Calculated properties

HfZrGe2O8 (I-4)
functional: PBEsol
unit-cell parameter a: 4.860 angstrom
c-axis lattice parameter: 10.51 angstrom

trigonal Ni<sub>2</sub>GaAl<sub>2</sub> (#156)
functional: LDA
average volume per atom: 13 Å³/atom

monoclinic PbGeS<sub>3</sub> (#14), ultrathin sheet, layer count 1
functional: HSE06@PBE
calculated electronic band gap: 3.1 eV
expt.: bulk PbGeS3 (monoclinic, P21/c): band gap 2.57 eV

orthorhombic ordered Sn<sub>0.5</sub>Ge<sub>0.5</sub>N (#46)
functional: HSE06+D3(BJ)
calculated direct band gap: 2.054 eV

hexagonal hafnium diselenide (HfSe<sub>2</sub>) (#194), ultrathin sheet, layer count 1
functional: LDA
electron affinity (EA): 5.7 eV

rhombohedral GeSc<sub>2</sub>Se<sub>2</sub>Te<sub>2</sub> (#160), point defect Br<sub>Se</sub> (3-fold site), substituted fraction x = 1/8
functional: PET-OMAD-S (machine-learned potential)
remark: doubtful: it includes the strain energy of another functional's geometry
substitution energy: -0.3 eV

orthorhombic In<sub>2</sub>Al<sub>2</sub>As<sub>2</sub>PSb (#38)
functional: PET-OMAD-S (machine-learned potential)
formation energy per atom: -0.2 eV atom⁻¹

cubic Cu<sub>4</sub>OSe (#215), point defect Bi<sub>Se</sub>, substituted fraction x = 1/4
functional: PBEsol
average of the 4 shortest interatomic distances from the doping site: 2.552 angstrom
volume change per atom: -0.143 %

Nb (Im-3m)
functional: revPBE
average DOS within approximately ±0.2 eV of the Fermi level: 1.548 states/eV per atom
mean magnitude of the group velocity on the Fermi surface: 5.504 10⁵ m/s

orthorhombic PtFeCoNi<sub>5</sub> (#71)
functional: PBEsol
average DOS within approximately ±0.4 eV of the Fermi level: 1.141 states/eV per atom
spin polarization near the Fermi level: -58.06 %
maximum site-projected spin moment: 2.906 μ_B
mixing energy relative to PtFeNi<sub>6</sub> and PtFeCo<sub>6</sub> in the Fm-3m structure: 2.261 meV/atom

AlBN2 (Cm)
functional: PET-OMat-S (machine-learned potential)
average volume per atom: 8 Å³/atom

rhombohedral yttrium orthoaluminate (YAlO<sub>3</sub>) (#167), point defect Cd<sub>Al</sub>, substituted fraction x = 1/8
functional: MACE-MPA-0 (machine-learned potential)
substitution energy: 7.8 eV

orthorhombic ordered Cd<sub>0.5</sub>Hg<sub>0.5</sub>S (#29)
functional: HSE06@PBE
calculated electronic band gap: 1.2 eV

trigonal Y<sub>2</sub>CH<sub>2</sub> (#164), (11-20) face, 5.4 Å thick
functional: revPBE
remark: doubtful: it includes the strain energy of another functional's geometry
surface formation energy: 1.6 J m-2

monoclinic BiAs<sub>3</sub>SeTe<sub>5</sub> (#8)
functional: r2SCAN+D3(BJ)
average volume per atom: 29 Å³/atom

tetragonal In<sub>2</sub>AlP<sub>2</sub>Sb (#107), (100) face, 7.4 Å thick
functional: PBE
mean nearest-neighbour distance: 2.525 angstrom
slab thickness between the outermost nuclei: 6.875 angstrom
shortest interatomic distance: 2.328 angstrom